With HSE06 (partly with r²SCAN force constants) + T-matrix and Boltzmann transport, we obtain for substitutional chromium on the zinc site in wurtzite zinc oxide (charge +1, 3 unpaired electrons, no free-carrier scattering, 1e20 defects/cm³, 300 K, relaxation-time approximation) (remark: the same calculation in r2SCAN missed its lab check on dopants that give free carriers; the defect's scattering is probably a little low; leaves out scattering by the defect's spin or reorientation) a phonon frequency (below which 50% of the heat is carried) of 2.1 THz and a phonon mean free path (below which 50% of the heat is carried) of 92 nm.